Simulation summary

Co2In2Cu [R3m]; GGA-PBEsol; volume 15 Å3/atom